{"compound": "intermetallic Al3V", "space_group": "I4/mmm", "system": "chemical (antisite) disorder, D0₂₂, order parameter η = 0.00, η = 1 for full order and 0 for a random solution, moments initially aligned", "method": "DFT (PBEsol)", "remark": "a cell changed shape, which a film might not allow", "shortest V–V distance [Å]": 2.48, "closest V···Al contact [Å]": 2.56, "shortest Al–Al distance [Å]": 2.59}
{"compound": "VSi2 (vanadium silicide)", "space_group": "P6222", "system": "randomly distributed Si vacancies, 5.8 per 100 lattice sites, i.e. 9% of the Si sublattice, ferromagnetic initialization", "method": "DFT (PBEsol)", "shortest V–V distance [Å]": 2.90, "closest V···Si contact [Å]": 2.40, "shortest Si–Si distance [Å]": 2.39}